We ran r²SCAN+rVV10 on polar o-Hf0.5Zr0.5O2 with 3.12% of the cations replaced by Mg and 1.56% of the O sites left vacant as compensation ((111) film, εxx = εyy = +1%, single SQS cell (Zr16Hf15MgO63)) and found that its mean Born effective charge of Mg is 2.26 e, its mean Born effective charge of Hf is 5.21 e, its mean Born effective charge of Zr is 5.30 e and its mean Born effective charge of O is -2.62 e.
We ran CCSD(T)//ωB97X-D3(BJ) on the reaction TeF3(g) → TeF2(g) + F(g) (remark: not checked against measurements) and found that its bond dissociation energy at 0 K is 3.23 eV.
We ran r²SCAN-D4//ωB97X-D3(BJ) on the gas-phase dissociative ionization e⁻ + SnCl3(NC4H8) → SnCl2(NC4H8) + Cl⁺ + 2 e⁻ (ligand: pyrrolidino) (remark: not checked against measurements) and found that its thermochemical threshold energy at 0 K is 16.01 eV.
We ran transition-state theory on optB88-vdW//r²SCAN+rVV10 on the reaction Hf(NMe2)4 → C8H23HfN4* + H* (by C-H scission; Hf(NMe2)4 = tetrakis(dimethylamido)hafnium) at a full inhibitor layer of butylphosphonic acid (bound by BuPO3H2 → PC4H10O3* + ½ H2; 5.7 per nm²), less one molecule per cell, on bare Ru(0001) (1.57 nm² cell, gas at 10 Pa) (remark: not checked against measurements; from a constrained structure, not a true saddle; the reference layer relaxed to a lower form; with estimated vibrations) and found that its log10 of the rate constant of the reaction from the adsorbed state in s⁻¹ (250 °C) is -33.6.
When an In atom (bonded to 4 O; 2.72 Å from the defect) at interstitial H (charge -1; as a hydroxyl; nearest metals In at 2.6 Å, Zn at 2.7 Å, In at 2.7 Å, Ga at 3.0 Å and Ga at 3.1 Å) in InGaZnO4 in a low-density amorphous state at 4.75 g/cm³ is calculated with r2SCAN meta-GGA (remark: such values missed their lab check, which had only other elements; a learned potential made the glass; metals trap two of the electrons, and in HSE06 such forms are almost never as stable as charge +1; the sign means little, as η is near 1), the quadrupole coupling C_Q of ¹¹⁵In is -108 MHz and the field-gradient asymmetry η is 0.95.
We ran r²SCAN+rVV10//rev-vdW-DF2 on the reaction NiCp(NO)(g) + 2/3 Si3H8(g) → NiSi2(s) + 1/3 CpH(g) + 2/3 C2H2(g) + HCN(g) + CO(g) + 3 H2(g) (remark: this method missed its lab check, putting depositions too far uphill) and found that its electronic reaction energy is 0.23 eV, its reaction free energy with each gas at 1 bar (200 °C) is -2.78 eV, its reaction free energy with each gas at 1 bar (300 °C) is -3.33 eV and its reaction free energy with each gas at 1 bar (400 °C) is -3.89 eV.
When an In atom (bonded to 5 O; 3.53 Å from the defect) at an O vacancy (charge +2; the missing O was bonded to 4 Ga; nearest metals Ga at 2.2 Å, Ga at 2.2 Å, Ga at 2.5 Å, Ga at 2.7 Å and Ga at 3.5 Å) in amorphous In-Ga oxide (In:Ga = 1:5) is calculated with r2SCAN meta-GGA (remark: such values missed their lab check, which had only other elements; a learned potential made the glass), the quadrupole coupling C_Q of ¹¹⁵In is 283 MHz and the field-gradient asymmetry η is 0.41.
We ran r²SCAN-D4//rev-vdW-DF2 on Ga(NH3)Cl3(s) (molecular crystal, space group Pbca, 8 formula units per primitive cell, hypothetical packing copied from the Al analogue) (remark: the same calculation in rev-vdW-DF2 missed its lab check on differences between like compounds; a free molecule has an imaginary mode) and found that its static sublimation energy (no vibrations) is 110.9 kJ/mol, its sublimation enthalpy at 298 K is 105.9 kJ/mol and its D4 dispersion part of the static sublimation energy is 32.2 kJ/mol.